Simulation summary

When the initially clean α-Al2O3(1-102) surface after adsorption of 1.6 HBr molecules per nm² (1.22 nm² cell) is calculated with r2SCAN+rVV10, the avg. Bader partial charge, added Br on 1 Al is -0.78 e and the d(Br-Al), mean for added Br bonded to 1 Al is 2.399 Å.